DFT results

crystal	symmetry	system	theory	work function [eV]
Zn3Al2	No. 166	(01-12) surface	r²SCAN	4.22
CaAg10Zn2	No. 69	(010) surface	r²SCAN	4.11
Ti5Te4	No. 87	(310) surface	r²SCAN	4.01
RhAs	Pnma	(001) surface	r²SCAN	4.78
A15 V3Au	-	(110) surface	r²SCAN	4.22
Sc4NbN5	No. 87	(310) surface	r²SCAN	2.32
Sc3Se2S2	No. 12	(101) surface	r2SCAN+rVV10	3.76
V5C2	No. 12	(021) surface	r²SCAN	3.55
Sc2Si	No. 62	(201) surface	r2SCAN+rVV10	3.28
CaRhIn4	No. 51	(001) surface	r²SCAN	3.47
AgSn4	No. 68	(010) surface, different surface termination	r²SCAN	4.02
Fe3Co7	No. 12	(31-2) surface	r²SCAN	4.86
Y4ZnS2	No. 63	(012) surface	r²SCAN	3.52
Hf3Si2	No. 127	(211) surface	r²SCAN	3.85
D022 NbAl3	-	(101) surface	r²SCAN	4.44
Sc12Co6Al	No. 204	(211) surface	r²SCAN	3.19
AuBi3	No. 166	(10-11) surface	r2SCAN+rVV10	4.12
Co7Ni2	No. 162	(10-10) surface	r²SCAN	4.52
AuSi	Cmcm	(310) surface	PBEsol	4.66
Ti2TaGe2	No. 127	(221) surface	r²SCAN	4.25
CaCoSi2	No. 11	(111) surface, nonmagnetic calculation	r²SCAN	3.80
Cu5Zn2Ge	No. 139	(114) surface	r²SCAN	4.79
Sc2BiSe	No. 194	(10-12) surface	r²SCAN	3.04
Hf8C3N2	No. 12	(221) surface	r²SCAN	3.58
Fe4Ni3	No. 2	(02-1) surface	r²SCAN	4.91
Th2Rh2Cd	No. 127	(211) surface	r2SCAN+rVV10	3.38
Y3Cu2Al7	R-3m	(01-18) surface	r²SCAN	3.94
LaY5Cu4	No. 83	(210) surface	r²SCAN	2.90
Sc2SiS	I41/amd	(001) surface	r2SCAN+rVV10	4.23
CrB-type HfAl	No. 63	(011) surface	r²SCAN	3.90
Li3ZnAl2	No. 11	(001) surface	r²SCAN	3.95
AgSn2Se3	No. 71	(103) surface	r2SCAN+rVV10	4.70